DFT results

When Cu_As in Ag3AsS4 [No. 31] (on 1 of 4 sublattice sites) is calculated with LDA (remark: doubtful: it includes the strain energy of another functional's geometry), the substitutional energy is 1.36 eV.
When W_Ta in CuCo3NbTa [No. 38] (on 1 of 6 sublattice sites) is calculated with rev-vdW-DF2 (remark: doubtful: it includes the strain energy of another functional's geometry), the substitutional energy is 0.60 eV.
When Cu substituting for Au in Nb3Au [P4/mmm] (1 in 8) is calculated with MACE-MPA-0 (machine-learned potential), the substitutional energy is 0.62 eV.
When Ti_V (next to 8 Pd and 4 V) in Pd5V3 [No. 65] (on 1 of 12 sublattice sites) is calculated with optPBE-vdW (remark: doubtful: it includes the strain energy of another functional's geometry), the substitutional energy is -0.54 eV.
We ran r2SCAN on Cl_S in braggite Pt3PdS4 (on 1 of 16 sublattice sites) and found that its substitutional energy is 1.36 eV.
We ran PBEsol on Hg_Ag in FeAgRb2F6 [No. 225] (on 1 of 4 sublattice sites) (remark: not the ground state; doubtful) and found that its substitutional energy is 0.43 eV.
When V substituting for W in beta-WB [Cmcm] (1 in 14) is calculated with mBEEF (remark: doubtful: it includes the strain energy of another functional's geometry), the substitutional energy is -1.51 eV.
We ran r2SCAN on Sc substituting for Sr in Sr2TiTaO6 [Fm-3m] (1 in 8) (remark: doubtful: the cell's symmetry or starting geometry may have kept it from a lower structure) and found that its substitutional energy is 3.23 eV.